A-La2O3, defect pair of a La monovacancy and Hf substituting for La (V_La–Hf_La), charge -1, spin 1/2, about C1 symmetry, nucleus: La with 7 O at 2.32 to 2.89 Å, 2.65 Å from the atom with the most spin by HSE06 (remark: this charge is never the stable one; not fully relaxed; the isotropic part lacks core polarization) => smallest-magnitude principal value of the ¹³⁹La hyperfine tensor -7.76 MHz, intermediate-magnitude principal value of the HFC tensor A(¹³⁹La) -11.3 MHz, largest-magnitude principal value of the ¹³⁹La hyperfine tensor -11.8 MHz
HfO4Zr (No. 7), defect pair of Ta substituting for Hf and La substituting for Zr (Ta_Hf–La_Zr), polar orthorhombic phase, Hf and Zr in alternate (001) planes, charge -1, spin 1/2, about C1 symmetry, nucleus: La with 8 O at 2.25 to 2.93 Å, part of the defect, 3.74 Å from the atom with the most spin by HSE06 (remark: hardly checked against measurements for such a metal; the isotropic part lacks core polarization) => smallest-magnitude principal value of the ¹³⁹La hyperfine tensor 0.54 MHz, intermediate-magnitude principal value of the HFC tensor A(¹³⁹La) -0.55 MHz, largest-magnitude principal value of the ¹³⁹La hyperfine tensor -0.93 MHz